When TaRh2 (space group I41/amd) is calculated with r2SCAN meta-GGA, the lightness (L*) is 83, the a* is 1, the b* (CIELAB color) is 2 and the metric chroma C*$_{ab}$ is 2.